{"compound": "Br-covered Ag(111) at a coverage of 6.9 Br atoms/nm², starting from the clean surface", "system": "lateral cell area of 0.86 nm²", "method": "r²SCAN+rVV10", "remark": "a rebuilt layer, which a real surface needn't reach; from a provisional projection", "⟨ICOHP⟩ of intact Ag–Ag back bonds prior to surface modification (lifted surface Ag bearing 2 added Br) [eV]": -0.67, "average ICOHP of the intact back bonds to Ag after modification, for a lifted surface Ag atom bonded to 2 added Br [eV]": -0.27}